Simulation summary

crystal; space group; method; result
Pd2Al2Si; P-3m1; r2SCAN; bulk modulus 147 GPa
CsLaTiO₄; P4/nmm, tetragonal; HSE06; volume 16.7 Å³/atom
ThCoSb; F4̄3m, cubic; PBE; volume 23.1 Å³/atom
K₃AgAu₂Bi₂; Pm, monoclinic; r2SCAN+rVV10; bulk modulus 18 GPa
YFe₂H₅; P4/nmm, tetragonal; r2SCAN; "largest atomic moment 2.72 μB; magnetisation 0.72 T; size of the spin polarisation at Fermi level 44 %; lead of parallel spins over the best other order 8 meV per magnetic atom"
Mn₆Ru₂Cu; I4/mmm, tetragonal; r2SCAN; volume 13.6 Å³/atom
RbAg₂AsS₄; I4̄2m, tetragonal; r2SCAN; "density 4.29 g/cm³; energy above competing phases -9 meV/atom; cohesive energy 3.11 eV/atom"
elpasolite-type K₂NaGaF₆; -; HSE06; "theoretical least direct gap 8.54 eV; density 3.31 g/cm³; energy above competing phases -35 meV/atom"